First-principles data

At the RPBE level, Ni at the (20-21)[1-210] symmetric tilt grain boundary of hcp Ru (solute coverage of one atom per 0.72 nm²) (remark: the same calculation in r2SCAN missed its lab check) shows a segregation energy from a substitutional site in bulk Ru (negative if bound) (most stable site) of -0.37 eV.